DFT results

compound; system; theory; remark; result
C substituting for one Rh atom 2.2 Å beneath the stepped Rh(211) surface; off-site relaxation of C; rev-vdW-DF2; metastable, as a structure with a displaced host atom lies lower; "height h of C above the top atoms of the bare surface -0.46 Å; displacement Δr of C from its nominal lattice site 2.13 Å; C–Rh nearest-neighbour distance 1.94 Å; Bader net atomic charge Q(C) -0.42 e; greatest distance moved by a host atom 0.07 Å"
c-diindium trioxide; Br_O center, lowest formation energy configuration for each q; DD-r2SCAN; "the supercell may bias an open shell's anisotropy; not checked against measurements"; "lowest principal value of the defect elastic dipole, q = +2, Fermi energy at the valence-band maximum (expansion positive) 15.5 eV; second-largest principal value of the elastic dipole tensor P_ij at q = +2 with the Fermi level at the valence band edge (positive sign for expansion) 18.2 eV; largest principal value of the elastic dipole tensor in charge state +2 with the Fermi level at the VBM (positive for lattice expansion) 27.0 eV"
3-hexyne adsorbed on Si(100)-(2×1), with one H on each dimer atom; coverage 0.85 per nm², reacted: 2 of its C on 1 Si, inserted into a surface bond, and in the surface 1 Si-Si bond opened; HSE06-D3//r2SCAN+rVV10; "not checked against measurements; other products may be lower"; reactive chemisorption energy, gas-phase reference (negative = exothermic) -1.97 eV
one carbon atom incorporated on the silicon sublattice of ScSi at 0.4 Å below the scandium-terminated (010) face; axes c < a < b; BEEF-vdW on rescaled rev-vdW-DF2 geometries; the same calculation in rev-vdW-DF2 missed its lab check on pure metals; substitution energy E_subst with CH4 gas minus 2 H2 as the C source and solid Si as the Si sink 3.25 eV